Calculations on Mo substituting for Al near the interface of amorphous Al2O3 on single-layer MoS2 (interface 1, depth 2.9 Å into a-Al2O3, 4 oxygen neighbors) with HISS (remark: one site in one model; one charge is only metastable; the glass itself may hold the carrier; the same calculation in HSE06 missed its lab check) yield a defect level (+3/+2) above the valence band edge of monolayer MoS2 of -0.35 eV.